According to RPBE//rev-vdW-DF2, the reaction Si3H8* → SiH3SiHSiH3* + H* on Si-terminated MnP-type RhSi(011) (axes b < a < c) precovered with 10.1 F per nm² (1.58 nm² cell) (remark: the layer has a lower arrangement that the search missed; the surface itself rearranges; counts from the reactant's rearranged layer; the top may be too high, as its layer is in a higher form than the reactant's; may include a further rebuilding of the surface; the clean surface was searched harder than the layer; DFT didn't follow the whole path; it binds differently on the clean surface) has a coverage-induced shift of the transition-state energy from its clean-surface value, both relative to the gas phase of 0.14 eV. At the HISS level, substitutional arsenic on the oxygen site in bixbyite diindium trioxide (total spin moment of 1 μB in the +2 charge state and 0 μB in the +1 charge state) (remark: it has rearranged away from the named sites; one charge is never the lowest (negative U); the host also self-traps holes; from an extrapolated curve; such barriers missed their lab check, and real ones can be far lower) shows a classical barrier for hole capture at charge state +1 (configuration-coordinate diagram) of 0.43 eV.